Calculated properties

Formula, Symmetry, Theory, Result, observed
YInSnMoS8, I-4m2, PBE, calculated band gap 0.0 eV, -
inverse spinel dimagnesium titanate, Imma, MACE-MPA-0 (machine-learned potential), energy of formation -3.0 eV/atom, Mg2TiO4 (Fd-3m): formation enthalpy -2164 kJ/mol (298 K)